{"compound": "tetragonal TlAlF6", "space_group": "P4122, tetragonal", "method": "PBE0", "volume per atom [Å3/atom]": 18.8}
{"compound": "orthorhombic FeOCl·2H2O", "space_group": "Cmc21, orthorhombic", "method": "r2SCAN+rVV10", "net spin moment [μB per atom]": 0.00}
{"compound": "monoclinic Li4Ni3SnO8", "space_group": "C2/m, monoclinic", "method": "r2SCAN+U", "volume per atom [Å3/atom]": 9.1}
{"compound": "rhombohedral K4HgP2", "space_group": "R-3m, rhombohedral", "method": "HSE06 hybrid DFT", "computed energy gap [eV]": 1.58}
{"compound": "SrMn2P2", "space_group": "I4/mmm", "method": "r2SCAN+rVV10", "formation energy from the elements [eV per atom]": -1.00}
{"compound": "orthorhombic CsAuSb", "space_group": "Cmcm, orthorhombic", "method": "r2SCAN meta-GGA", "density [g/cc]": 6.35, "formation energy with respect to competing phases [meV/atom]": -33, "atomisation energy per atom [eV per atom]": 2.78}
{"compound": "cubic Fe6Ni2C", "space_group": "Fm-3m, cubic", "method": "r2SCAN meta-GGA", "net spin moment [μB per atom]": 1.86}
{"compound": "tetragonal CaLa3Bi3Te", "space_group": "P4/mmm, tetragonal", "method": "r2SCAN meta-GGA", "net spin moment [μB per atom]": 0.00}
{"compound": "trigonal TlOH (thallous hydroxide)", "space_group": "P-3m1, trigonal", "method": "HSE06 hybrid DFT", "computed energy gap [eV]": 2.53}
{"compound": "monoclinic Mo3SeI4", "space_group": "C2/m, monoclinic", "method": "r2SCAN meta-GGA", "formation energy from the elements [eV per atom]": -0.50}
{"compound": "orthorhombic Cs2Ag2GeS4", "space_group": "Fddd, orthorhombic", "method": "r2SCAN+rVV10", "formation energy from the elements [eV per atom]": -0.82}
{"compound": "monoclinic SrBe(OH)4", "space_group": "P21, monoclinic", "method": "r2SCAN+rVV10", "density [g/cc]": 3.13, "formation energy with respect to competing phases [meV/atom]": 24, "atomisation energy per atom [eV per atom]": 4.58}
{"compound": "cubic perovskite BaCrO3", "space_group": "Pm-3m, cubic", "method": "r2SCAN meta-GGA", "maximum local magnetic moment [μB]": 1.68, "μ0M [T]": 0.00, "absolute spin polarisation at the Fermi level [%]": 0.0, "magnetic energy difference ΔE = E_other − EFM (lowest-energy other order) [meV per magnetic atom]": -31}
{"compound": "orthorhombic LiNdO2", "space_group": "Pmmn, orthorhombic", "method": "HSE06 hybrid DFT", "remark": "4f levels left out", "computed energy gap [eV]": 3.66}
{"compound": "FeCrF6", "space_group": "Fm-3m", "method": "r2SCAN+U", "volume per atom [Å3/atom]": 14.1}
{"compound": "monoclinic Rb2NaVI6", "space_group": "C2/m, monoclinic", "method": "r2SCAN+rVV10", "remark": "the magnetic order is undecided", "maximum local magnetic moment [μB]": 1.96, "μ0M [T]": 0.00, "magnetic energy difference ΔE = E_other − EFM (lowest-energy other order) [meV per magnetic atom]": -1}
{"compound": "hexagonal NaLiTe", "space_group": "P-62m, hexagonal", "method": "DD-RSH-CAM with spin-orbit coupling", "computed DD-RSH-CAM minimum direct gap minus fundamental gap [eV]": 0.02}
{"compound": "double perovskite barium indium niobate", "method": "GW (G0W0 from r2SCAN)", "computed energy gap [eV]": 5.43}
{"compound": "tetragonal NaCo4O8", "space_group": "I4/m, tetragonal", "method": "r2SCAN meta-GGA", "remark": "the magnetic order is undecided", "maximum local magnetic moment [μB]": 0.51, "μ0M [T]": 0.00, "absolute spin polarisation at the Fermi level [%]": 0.0, "magnetic energy difference ΔE = E_other − EFM (lowest-energy other order) [meV per magnetic atom]": -1}
{"compound": "VSe4", "space_group": "C2/c", "method": "HSE06 hybrid DFT", "computed minimum direct band gap [eV]": 1.81}
{"compound": "Mn2FeCl7", "space_group": "P-1", "method": "r2SCAN+rVV10", "remark": "the magnetic order is undecided", "maximum local magnetic moment [μB]": 4.27, "μ0M [T]": 0.00, "magnetic energy difference ΔE = E_other − EFM (lowest-energy other order) [meV per magnetic atom]": -151}
{"compound": "cubic Cs2AgFeF6", "space_group": "Fm-3m, cubic", "method": "HSE06 hybrid DFT", "net spin moment [μB per atom]": 0.00}
{"compound": "Ge2O3", "space_group": "R-3", "method": "r2SCAN meta-GGA", "formation energy from the elements [eV per atom]": -1.56}
{"compound": "hexagonal USiB", "space_group": "P63/mmc, hexagonal", "method": "r2SCAN meta-GGA", "volume per atom [Å3/atom]": 15.3}
{"compound": "rhombohedral POF3 (phosphoryl trifluoride)", "space_group": "R-3m, rhombohedral", "method": "r2SCAN+D4", "density [g/cc]": 2.28, "formation energy with respect to competing phases [meV/atom]": 6, "measured": "POF3 (phase not stated): density 1.7 g/cm³ (at the melting point)"}
{"compound": "Ga2SnAs2Se", "space_group": "R3m", "method": "HSE06 hybrid DFT", "computed energy gap [eV]": 0.38}
{"compound": "SbCl3F2", "space_group": "I-4", "method": "r2SCAN+D4", "computed minimum direct band gap [eV]": 2.53}
{"compound": "tetragonal Mg3Rh", "space_group": "P4/mmm, tetragonal", "method": "r2SCAN meta-GGA", "net spin moment [μB per atom]": 0.00}
{"compound": "triclinic Cs3TlPoS", "space_group": "P-1, triclinic", "method": "optB86b-vdW", "density [g/cc]": 5.45, "formation energy with respect to competing phases [meV/atom]": 20}
{"compound": "α-chromic oxide", "method": "DFT (PBE)", "shear modulus G [GPa]": 99.5, "Young modulus [GPa]": 257, "measured": "shear modulus 123.2 GPa (α-Al2O3 type (trigonal), single crystal, 293 K, Hill average, ultrasonic pulse), Young's modulus 276 GPa (possibly elevated)"}
{"compound": "tetragonal LiFeO2 (lithium iron dioxide)", "space_group": "I-42d, tetragonal", "system": "neutral point defect V_O", "method": "r2SCAN+U", "E_f(VX) for the most electronegative element X [eV]": 4.17, "vacancy-induced Δμ_tot [μB]": 0.00}
{"compound": "rhombohedral SrUO4 (strontium monouranate)", "space_group": "R-3m, rhombohedral", "method": "HSE06 hybrid DFT", "computed minimum direct band gap [eV]": 3.90}